r2SCAN+rVV10 run on LuCrSe3 [Pnma] finished: net moment = 0.0 μB per atom
r²SCAN run on ZnWN2 [P63mc] finished: net moment = 0.0 μB per atom